Calculated properties

crystal; symmetry; system; theory; remark; result
Fe3Si4; C2/m; (001) surface, 8.9 Å film; r²SCAN; -; magnetic moment per atom 0.71 μ_B/atom
Al4Pd2Ca2SiGe; Amm2, orthorhombic; -; r²SCAN; -; average distance from Si to its 5 nearest neighbors 2.598 angstrom
CeSi2; I41/amd; (110) surface, 10.0 Å film; r²SCAN; -; E_vac − E_F 3.65 eV
TaV3Mo4; Pmmm; -; LDA; -; electronic density of states near the Fermi level (within about 0.4 eV) 0.831 states/eV per atom
Cu2Pt5NiFe4; I4/mmm, tetragonal; -; SevenNet-0 (machine-learned potential); -; E_form -0.13 eV per atom
NiAs-type nickel polonide; -; neutral Po_i center, 32-atom supercell, Ni-rich conditions; HSE06; doubtful: it includes the strain energy of another functional's geometry; energy of formation 4.87 eV
Al3Ir2La; Cmcm, orthorhombic; -; r²SCAN; -; E_form -0.93 eV per atom
kesterite copper zinc tin sulphide; -; Ni_Zn center, site fraction 1/4; MACE-MPA-0 (machine-learned potential); -; energy of substitution 1.06 eV
tantalum disulphide; R-3m, rhombohedral; Al_Ta center, site fraction 1/8; rVV10; -; energy of substitution 0.49 eV
Ga4Pd2RhBa; R-3m, rhombohedral; -; PBEsol; -; B_0 84 GPa
BiCu2TlCl6; R-3, rhombohedral; Pb_Bi center, site fraction 1/4; PBEsol; -; energy of substitution 0.03 eV
V8N; P42/mnm; (100) surface, 4.3 Å film; r²SCAN; -; "mean nearest-neighbour distance 2.152 angstrom; geometric slab thickness excluding atomic radii 2.786 angstrom; minimum atomic pair distance r_min 1.943 angstrom"